DFT results

Calculations on SrY2Te4 in C2/m with a learned potential, harmonic, on a structure that the potential relaxed and DFT didn't yield a lowest Γ-point optical phonon frequency from a machine-learned potential (negative if imaginary) of 62 1/cm, a highest zone-centre mode wavenumber from an ML force field neglecting LO/TO splitting of 196 1/cm, a phonon ω_min over cell-doubling q (ML potential, < 0 if imaginary) of 25 1/cm, a wavenumber of the largest imaginary mode from a machine-learned force field (written as negative, 0 if absent) of 0 1/cm, an upper limit of the phonon spectrum predicted by an ML potential of 208 1/cm and a MLIP-predicted mean phonon wavenumber of 110 1/cm. With PET-MAD, harmonic, on a structure that the potential relaxed and DFT didn't, we obtain for monoclinic Ta3Ir3Bi2 in No. 8 a lowest Γ-point optical phonon frequency from a machine-learned potential (negative if imaginary) of 5 1/cm, a highest zone-centre mode wavenumber from an ML force field neglecting LO/TO splitting of 191 1/cm, a phonon ω_min over cell-doubling q (ML potential, < 0 if imaginary) of 2 1/cm, a wavenumber of the largest imaginary mode from a machine-learned force field (written as negative, 0 if absent) of 0 1/cm, an upper limit of the phonon spectrum predicted by an ML potential of 193 1/cm and a MLIP-predicted mean phonon wavenumber of 105 1/cm.